## rhombohedral Mg2Co3Ga (R-3m, No. 166), +2% biaxial strain in (0001), no Poisson relaxation
DFT (r2SCAN) results
wavenumber of the lowest-lying optical phonon at the Brillouin zone centre (negative if imaginary): 140.5 cm-1

## rhombohedral B6Ge (R-3m, No. 166)
DFT-PBEsol results
wavenumber of the lowest-lying optical phonon at the Brillouin zone centre (negative if imaginary): 130.2 cm-1

## tetragonal LaCo2Al2B (P4/mmm, No. 123)
DFT-PBEsol results
volume: 14.8 Å3/atom

## tetragonal YZr2Ni2 (I4/mmm, No. 139), in the unit cell of YTa2Ni2
MACE-MPA-0 (machine-learned potential) results
remark: without LO-TO splitting
highest-frequency Γ mode without LO–TO splitting: 310 cm-1

## orthorhombic NiAl2 (Cmcm, No. 63)
DFT (r2SCAN) results
resistivity ρ at 300 K: 12.7 micro-ohm cm

## tetragonal BaFeCoP2 (I-4m2, No. 119)
DFT (r2SCAN) results
formation energy per atom: -0.82 eV per atom

## tetragonal TaRu2Cu (I-4m2, No. 119), in the unit cell of TaRu2Pt
hybrid DFT (HSE06) results
D(E) averaged from about 0.2 eV below to about 0.2 eV above EF: 0.401 states/eV per atom
spin polarisation of the electronic states near the Fermi level: -29.75 %
highest spin moment of any atom: 1.323 Bohr magnetons

## W5Mo3 (P4/mmm)
MACE-MPA-0 (machine-learned potential) results
formation energy per atom: 0.00 eV per atom

## GaN
DFT (r2SCAN) results
wavenumber of the lowest-lying optical phonon at the Brillouin zone centre (negative if imaginary): 142.6 cm-1
average electronic part of the relative permittivity: 5.424
orientationally averaged refractive index in the long-wavelength limit: 2.329
refractive index difference ne − no: 0.035
measured: electronic permittivity = 5.3, refractive index = 2.5 (wurtzite, 298 K, near band gap energy)

## InNbO4 (F-43m)
DFT-PBEsol results
formation energy per atom: -2.08 eV per atom

## chalcopyrite ZnSnN2
DFT-PBEsol results
volume: 13.4 Å3/atom

## Cd2Zn3O5 (Cm)
hybrid DFT (HSE06) results
formation energy per atom: -1.31 eV per atom

## tetragonal Ti3CuAl2 (P4/mmm, No. 123)
optPBE-vdW results
wavenumber of the lowest-lying optical phonon at the Brillouin zone centre (negative if imaginary): 115.3 cm-1

## orthorhombic TiAg2 (Cmcm, No. 63)
hybrid DFT (HSE06) results
remark: not the ground state
calculated E_gap: 0.00 eV

## orthorhombic SrPb4Se5 (Immm, No. 71), in the unit cell of SrSn4Se5
OFR2 results
calculated E_gap: 0.97 eV

## rhombohedral PtCoO2 (R-3m, No. 166), sheared by +3% between the [1-100] and [11-20] axes
DFT-PBEsol results
D(E) averaged from about 0.2 eV below to about 0.2 eV above EF: 0.179 states/eV per atom
average Fermi velocity: 6.070 10⁵ m/s
directionally averaged bare plasma frequency: 4.619 eV
ρ × λ (directional average): 20.64 10⁻¹⁶ Ω m²
energy relative to the unstrained structure: 2.873 meV per atom
shear stress σs: 3.123 GPa